DFT results

PBEsol gives orthorhombic calcium stannate (carriers: electrons, per-atom: 0.05) a SC transition temperature (electron-doped, 0.05 e⁻/atom) of 1.3 K, a superconducting transition temperature from anisotropic theory with 0.05 added electrons per atom of 1.3 K, an EPC constant λ for n-type doping of 0.05 electrons/atom of 0.39 and an Allen-Dynes logarithmic average frequency ωln for n-type doping of 0.05 carriers per atom of 35.9 meV.